Simulation summary

ZrNbS3Te (P3m1) by rev-vdW-DF2 => average DOS within approximately ±0.4 eV of the Fermi level 0.748 states/eV per atom
Al5P3As2, (100) film, about 8 Å thick ({110} on the underlying cubic axes) by DFT (PBE) => electron affinity χ 4.24 eV
double perovskite Ba₂ScNbO₆ (Fm3̄m), substitutional lanthanum impurity at the scandium site (La_Sc), 1 in 4 by SCAN (remark: doubtful: it includes the strain energy of another functional's geometry) => substitution energy E_sub 2.27 eV
layered hexagonal AlN (P6₃/mmc), (101̄0) face, 8.6 Å film by DFT (PBE) => electron affinity χ 3.01 eV [measured: AlN (phase not stated): electron affinity 1.9 eV (clean surface, approximate)]